DFT results

Q: What does rMS-RPBEl give for La₄AgAu₃ [Pm, no. 6]?
A: The calculated band gap is 0.00 eV.

Task: estimate the HISS result for the (100) facet of K₂CdGeSe₄ [I4̄, no. 82] (11.3 Å slab).
Answer: calculated band gap 2.88 eV

Q: What does HSE06 hybrid DFT give for Ba₂As₃P₃ [Cm, no. 8]?
A: The calculated band gap is 1.12 eV.

Task: estimate the DFT (PBEsol) result for a thin film exposing the (111) face of Pt (approximately 9 Å thick, with Pd on the outermost Pt sites).
Answer: calculated band gap 0.00 eV

Q: What does vdW-DF3-opt2 give for the (10-10) surface of Cs3ClBr2 [P-3m1] (8.7 Å film)?
A: The calculated band gap is 2.81 eV.

Q: What does r²SCAN-L give for MgYCoCu₃ [R3m, no. 160]?
A: The calculated band gap is 0.00 eV.

Q: What does HSEsol give for Cs₄HF₂Br [Pmmm, no. 47]?
A: The calculated band gap is 4.17 eV.

Q: What does HSE06 hybrid DFT give for the (100) facet of Ag₄Al₃ [Immm, no. 71] (7.6 Å slab)?
A: The calculated band gap is 0.00 eV.

Q: What does HSEsol give for the (110) facet of SnSeTe [Pnma, no. 62] (7.8 Å slab)?
A: The calculated band gap is 0.00 eV.

Q: What does HISS give for the (100) facet of Co₃Ag₂Cu₂ [I4mm, no. 107] (4.0 Å slab)?
A: The calculated band gap is 0.00 eV.

Task: estimate the HSE06 hybrid DFT result for a thin film exposing the (110) face of Y₂CuGa (approximately 7 Å thick, with Au on the outermost Ga sites).
Answer: calculated band gap 0.00 eV

Task: estimate the PBEsol+DMFT result for TiAu₄ [I4/m, no. 87].
Answer: calculated band gap 0.00 eV

Task: estimate the HSE06 hybrid DFT result for the (010) surface of HfVO4 [P21/c] (7.7 Å film).
Answer: calculated band gap 1.40 eV

Task: estimate the HSE12s result for Nb₂Co₃Cu [Ama2, no. 40].
Answer: calculated band gap 0.00 eV

Task: estimate the HSE06 hybrid DFT result for the (112̄0) facet of ScAuIn [P6̄m2, no. 187] (4.7 Å slab).
Answer: calculated band gap 0.00 eV

Q: What does SCAN+rVV10 give for a thin film exposing the (100) face of TiNb₂Ga₂ (≈14-Å-thick layer with the outermost Ga substituted by In, indices in the ordered crystal's lattice basis)?
A: The calculated band gap is 0.00 eV.

Q: What does HSE06 hybrid DFT give for the (0001) facet of TaRh₃ [R3̄m, no. 166] (4.4 Å slab)?
A: The calculated band gap is 0.00 eV.

Task: estimate the r²SCAN+SOC result for the (001) facet of MgAgF₄ [P2₁/c, no. 14] (8.1 Å slab).
Answer: calculated band gap 0.00 eV

Q: What does HSE06 hybrid DFT give for the (112̄0) facet of CdHgSSe [P3m1, no. 156] (6.4 Å slab)?
A: The calculated band gap is 2.35 eV.

Task: estimate the r²SCAN+rVV10 result for K₃InBr₄ [I4/mmm, no. 139].
Answer: calculated band gap 2.57 eV

Task: estimate the HSE06 hybrid DFT result for the (110) surface of half-Heusler HfRhAs [F-43m] (12.7 Å film).
Answer: calculated band gap 0.35 eV

Q: What does HSE12 give for a thin film exposing the (101̄0) face of Y₃PtZn₃Si₂ (~12 Å thick, indexed on the ordered crystal's axes)?
A: The calculated band gap is 0.00 eV.

Q: What does HISS give for the (112̄0) facet of Rb₂YScS₄ [P3̄m1, no. 164] (5.9 Å slab)?
A: The calculated band gap is 3.14 eV.

Task: estimate the r2SCAN meta-GGA result for the (001) surface of Ca2BiF [P4/nmm] (8.8 Å film).
Answer: calculated band gap 0.99 eV

Task: estimate the HSE06+D3(BJ) result for PtPdSe4 [C2/m].
Answer: calculated band gap 0.00 eV

Q: What does sX-LDA give for the (100) facet of CaAl₂Te₄ [I422, no. 97] (16.0 Å slab)?
A: The calculated band gap is 1.96 eV.

Task: estimate the HSE06 hybrid DFT result for the (101) facet of HfTa₄Nb₅ [P4/mmm, no. 123] (6.4 Å slab).
Answer: calculated band gap 0.00 eV

Q: What does HSEsol give for SrCu₂AsSb [P4/nmm, no. 129]?
A: The calculated band gap is 0.00 eV.

Q: What does HSE06 hybrid DFT give for the (100) surface of Zr2Al3 [Fdd2] (11.9 Å film)?
A: The calculated band gap is 0.00 eV.

Q: What does r²SCAN+rVV10 give for TeP₂O₆F₂ [P3̄, no. 147]?
A: The calculated band gap is 4.29 eV.

Q: What does r2SCAN meta-GGA give for a thin film exposing the (010) face of PdZn₅ (approximately 12 Å thick, with Mg on the outermost Zn sites)?
A: The calculated band gap is 0.00 eV.

Q: What does PBEsol+DMFT give for the (110) facet of WRhPt [Imm2, no. 44] (8.9 Å slab)?
A: The calculated band gap is 0.00 eV.